DFT results

Calculations on Cu substituting for Al at the Σ5 (310)[001] symmetric tilt grain boundary in IrAl with the CsCl structure (1 solute atom per 0.85 nm²) with RPBE (remark: not checked against measurements) yield a segregation energy at the most stable site, relative to a substitutional site in bulk IrAl (negative = favorable segregation) of -0.06 eV.